- CaYNiF7 (P21): r2SCAN+U max. atomic moment 1.75 Bohr magnetons, saturation magnetization 0.00 T, lowest energy among non-FM spin configurations, referenced to FM -11 meV per magnetic atom
- Zn₂InCrS₅ (Pm, no. 6): r2SCAN+rVV10 (remark: the magnetic order is undecided) max. atomic moment 2.87 Bohr magnetons, saturation magnetization 0.19 T, lowest energy among non-FM spin configurations, referenced to FM 0.0 meV per magnetic atom
- Y4Ge (Pbcm): DFT (r2SCAN) max. atomic moment 0.44 Bohr magnetons, saturation magnetization 0.15 T, spin polarization ratio at the Fermi energy (absolute value) 81 %
- Ti₄Cr₂AlC₅ (P6₃/mmc, no. 194): DFT-PBEsol (remark: the magnetic order is undecided) max. atomic moment 0.64 Bohr magnetons, saturation magnetization 0.00 T, spin polarization ratio at the Fermi energy (absolute value) 0.00 %, lowest energy among non-FM spin configurations, referenced to FM -3 meV per magnetic atom
- CuNi₄Se₅ (Pmma, no. 51): r2SCAN+rVV10 max. atomic moment 1.05 Bohr magnetons, saturation magnetization 0.00 T, spin polarization ratio at the Fermi energy (absolute value) 0.00 %
- SrFeAsO (P2₁/m, no. 11): DFT (r2SCAN) max. atomic moment 2.79 Bohr magnetons, saturation magnetization 0.00 T, spin polarization ratio at the Fermi energy (absolute value) 0.00 %, lowest energy among non-FM spin configurations, referenced to FM -15 meV per magnetic atom
- Fe₃NiGe₄ (R3, no. 146): DFT (r2SCAN) max. atomic moment 2.17 Bohr magnetons, saturation magnetization 0.23 T, spin polarization ratio at the Fermi energy (absolute value) 17 %, lowest energy among non-FM spin configurations, referenced to FM -23 meV per magnetic atom
- ZrTiMoMn3 (P63mc): DFT (r2SCAN) max. atomic moment 2.82 Bohr magnetons, saturation magnetization 0.00 T, spin polarization ratio at the Fermi energy (absolute value) 0.00 %
- V2WO7 (P21/c): r2SCAN+U+rVV10 max. atomic moment 0.87 Bohr magnetons, saturation magnetization 0.22 T, lowest energy among non-FM spin configurations, referenced to FM 5 meV per magnetic atom
- HfV₆Rh (P1, no. 1): DFT (r2SCAN) max. atomic moment 0.98 Bohr magnetons, saturation magnetization 0.01 T, spin polarization ratio at the Fermi energy (absolute value) 0.00 %
- Sn₂MoO₆ (Cc, no. 9): r2SCAN+U max. atomic moment 1.14 Bohr magnetons, saturation magnetization 0.22 T, lowest energy among non-FM spin configurations, referenced to FM 5 meV per magnetic atom
- FeCo₂Ga₂Ge (Cmmm, no. 65): revTPSS (remark: the magnetic order is undecided) max. atomic moment 2.06 Bohr magnetons, saturation magnetization 0.41 T, spin polarization ratio at the Fermi energy (absolute value) 24 %, lowest energy among non-FM spin configurations, referenced to FM 5 meV per magnetic atom
- YVCo3 (Pmmn): DFT (r2SCAN) max. atomic moment 1.81 Bohr magnetons, saturation magnetization 0.00 T, spin polarization ratio at the Fermi energy (absolute value) 0.00 %, lowest energy among non-FM spin configurations, referenced to FM -4 meV per magnetic atom
- BaAlO₂(O₂) (P1, no. 1): DFT (r2SCAN) (remark: the magnetic order is undecided) max. atomic moment 0.37 Bohr magnetons, saturation magnetization 0.06 T
- IrV₂O₇ (P1̄, no. 2): r2SCAN+rVV10 max. atomic moment 0.42 Bohr magnetons, saturation magnetization 0.11 T, spin polarization ratio at the Fermi energy (absolute value) 74 %, lowest energy among non-FM spin configurations, referenced to FM 8 meV per magnetic atom
- CoNiB (Ima2, no. 46): DFT (r2SCAN) max. atomic moment 1.39 Bohr magnetons, saturation magnetization 0.00 T, spin polarization ratio at the Fermi energy (absolute value) 0.00 %, lowest energy among non-FM spin configurations, referenced to FM -15 meV per magnetic atom
- Cu₂₀Fe₂O₁₃ (C2, no. 5): hybrid DFT (HSE06) max. atomic moment 3.69 Bohr magnetons, saturation magnetization 0.00 T, lowest energy among non-FM spin configurations, referenced to FM -214 meV per magnetic atom
- Nb₂V₅Cu₃ (P3̄m1, no. 164): DFT (r2SCAN) max. atomic moment 1.50 Bohr magnetons, saturation magnetization 0.02 T, spin polarization ratio at the Fermi energy (absolute value) 7 %
- ScNi₃ (Pm3̄m, no. 221): r2SCAN+rVV10 max. atomic moment 0.30 Bohr magnetons, saturation magnetization 0.15 T, spin polarization ratio at the Fermi energy (absolute value) 78 %, lowest energy among non-FM spin configurations, referenced to FM 19.4 meV per magnetic atom
- BiCuNi₂O₆ (Pc, no. 7): r2SCAN+U+rVV10 max. atomic moment 1.65 Bohr magnetons, saturation magnetization 0.23 T, lowest energy among non-FM spin configurations, referenced to FM -81 meV per magnetic atom
- La2CoZn4 (P4/nmm): DFT (r2SCAN) max. atomic moment 0.83 Bohr magnetons, saturation magnetization 0.00 T, spin polarization ratio at the Fermi energy (absolute value) 0.00 %, lowest energy among non-FM spin configurations, referenced to FM -10 meV per magnetic atom
- iron(II) molybdate (FeMoO₄) (P2/c, no. 13): r2SCAN+U max. atomic moment 3.42 Bohr magnetons, saturation magnetization 0.00 T
- Co₂IrBi (P2₁/m, no. 11): r2SCAN+rVV10 (remark: the magnetic order is undecided) max. atomic moment 2.09 Bohr magnetons, saturation magnetization 0.75 T, spin polarization ratio at the Fermi energy (absolute value) 29 %
- Cr₂Co₄P₃ (Pnma, no. 62): DFT (r2SCAN) max. atomic moment 2.74 Bohr magnetons, saturation magnetization 0.00 T, spin polarization ratio at the Fermi energy (absolute value) 0.00 %, lowest energy among non-FM spin configurations, referenced to FM -22 meV per magnetic atom
- Nb₃S₄ (C2/m, no. 12): r2SCAN+rVV10 max. atomic moment 0.91 Bohr magnetons, saturation magnetization 0.00 T, spin polarization ratio at the Fermi energy (absolute value) 0.00 %, lowest energy among non-FM spin configurations, referenced to FM -91 meV per magnetic atom
- LaAuRuO₄ (Pmc2₁, no. 26): DFT (r2SCAN) max. atomic moment 1.36 Bohr magnetons, saturation magnetization 0.00 T, spin polarization ratio at the Fermi energy (absolute value) 0.00 %, lowest energy among non-FM spin configurations, referenced to FM -80 meV per magnetic atom
- Ti₅FeSb₃ (P6₃/mcm, no. 193): DFT (r2SCAN) max. atomic moment 2.51 Bohr magnetons, saturation magnetization 0.09 T, spin polarization ratio at the Fermi energy (absolute value) 35 %, lowest energy among non-FM spin configurations, referenced to FM 20.8 meV per magnetic atom
- Fe₃H (I4̄m2, no. 119): DFT (r2SCAN) max. atomic moment 2.87 Bohr magnetons, saturation magnetization 2.39 T, spin polarization ratio at the Fermi energy (absolute value) 18 %, lowest energy among non-FM spin configurations, referenced to FM 385 meV per magnetic atom
- SrW₃ (P4/nmm, no. 129): DFT (r2SCAN) max. atomic moment 0.14 Bohr magnetons, saturation magnetization 0.03 T, spin polarization ratio at the Fermi energy (absolute value) 4 %
- AlRuVO5 (Cc): r2SCAN+U max. atomic moment 0.91 Bohr magnetons, saturation magnetization 0.00 T, lowest energy among non-FM spin configurations, referenced to FM -22 meV per magnetic atom
- CaIrO₃F (Pbcn, no. 60): DFT (r2SCAN) max. atomic moment 0.57 Bohr magnetons, saturation magnetization 0.00 T, lowest energy among non-FM spin configurations, referenced to FM -90 meV per magnetic atom
- V₂SiO₆ (P2₁/c, no. 14): r2SCAN+U (remark: the magnetic order is undecided) max. atomic moment 1.36 Bohr magnetons, saturation magnetization 0.22 T, lowest energy among non-FM spin configurations, referenced to FM 1 meV per magnetic atom